Simulation summary

We ran HSE12s on the (10-10) surface of ScPd2Ga intermetallic (space group P6_3/mmc, no. 194) (11.1 Å thick layer) (remark: doubtful: it includes the strain energy of another functional's geometry) and found that its surface energy is 1.67 J m-2.